Calculated properties

HSE06 on r2SCAN geometries gives the I1 stacking fault on (0001) in InN (P63mc) (with 10×10²⁰ free electrons per cm³) (remark: not checked against measurements; the cell has little or no gap) a fault energy per unit area of 43.6 mJ/m².